DFT results

hexagonal LiBaSb (No. 194) / r2SCAN+rVV10 / density: 4.66 g/cm³ / decomposition energy (negative if stable): -70 meV/atom / cohesive energy: 3.36 eV atom⁻¹
orthorhombic CsInSCl2 (No. 62) / r2SCAN+rVV10 / formation energy: -1.60 eV atom⁻¹
Y5RuGa (C2) / r2SCAN / formation energy: -0.36 eV atom⁻¹
orthorhombic MnIrB4 (No. 25) / r2SCAN+rVV10 / formation energy: -0.23 eV atom⁻¹
rhombohedral Hf3TaC4 (No. 166) / r2SCAN / density: 13.11 g/cm³ / cohesive energy: 8.20 eV atom⁻¹ / total density of states (TDOS) at E_F: 0.20 per eV per atom
Ba2(O2)F2 (C2/m) / r2SCAN+rVV10 / density: 5.38 g/cm³ / decomposition energy (negative if stable): 18 meV/atom / cohesive energy: 5.16 eV atom⁻¹
Ba3SrNb2O9 (P63/m), gap: G0W0 / the Bethe-Salpeter equation (on r2SCAN's bands) / Bethe-Salpeter binding energy E_b of the first singlet exciton: 1.358 eV / energy separation from S_1 to the first bright excitonic state: 531 meV / energy of the first non-dark singlet exciton relative to the lowest singlet: 251 meV / total oscillator strength of the lowest bright exciton: 0.30 per nm³ / polarization-maximized oscillator strength of the lowest bright excitonic transition: 0.9 per nm³ / exciton singlet–triplet splitting: 113.7 meV
Pb2ZrTiO6 (Cm) / HSE06 / calculated minimum direct band gap: 3.85 eV
Ti2Mn3NiC (P4/mmm) / r2SCAN / net magnetic moment μ: 0.71 μB/atom
Li2ThN2 (P-3m1) / TASK / calculated band gap E_g: 3.18 eV
tetragonal RaAgTeF (No. 129) / r2SCAN+rVV10 / formation energy: -2.15 eV atom⁻¹
monoclinic ZnGaTeCl3 (No. 12) / r2SCAN / ε_∞: 3.96
tetragonal Ba2RhGe (No. 129) / r2SCAN / volume per atom: 38.0 Å³/atom
double perovskite Ba2CoMoO6 / derived from harmonic phonons (r2SCAN+U, with PBE+U's Born charges) / harmonic volumetric phonon heat capacity ρc_v at 298 K calculated with r²SCAN+U: 2.54 MJ/(m³·K)
cubic MgRh2As (No. 225) / r2SCAN / formation energy: -0.43 eV atom⁻¹
cubic ScCuSn (No. 216) / r2SCAN / volume per atom: 19.8 Å³/atom